Computed values

Within transition-state theory on RPBE//r2SCAN+rVV10, the reaction O-H* + InMe3 → O-InMe2* + CH4 (first ligand exchange) on low-quartz SiO2(10-10) with 7.6 vicinal silanols per nm² (1.31 nm² cell) (remark: r2SCAN+rVV10 missed its lab check on barriers) is found to have a log10 of the reaction rate per free site in s⁻¹ from the gas at 1 Torr and 100 °C of -8.4, a log10 of the reaction rate per free site in s⁻¹ from the gas at 1 Torr and 200 °C of -6.7, a log10 of the reaction rate per free site in s⁻¹ from the gas at 1 Torr and 300 °C of -5.6 and a log10 of the reaction rate per free site in s⁻¹ from the gas at 1 Torr and 400 °C of -4.8.